DFT results

In the lab, Ti0.5Si0.5O2 (alloy) shows a static permittivity of 23 (sol-gel film calcined at 600 C, 0.5 kHz to 13 MHz, approximate). DFT-PBEsol gives titanium orthosilicate (TiSiO₄) in F-43m a static dielectric constant ε_0 of 5.

DFT (LDA) predicts that AgZn₂Ga in R3m (+3.38% shear strain between [1-100] and [11-20]) has a computed bandgap of 0.0 eV.

DD-PBE0 predicts that K₂MgH₃F in Immm (+2% biaxial strain in the (001) plane, other dimensions held) has a computed bandgap of 6.3 eV.

DFT-HSE06 predicts that Cd₂MgSeTe₂ in C2 has a computed bandgap of 1.1 eV.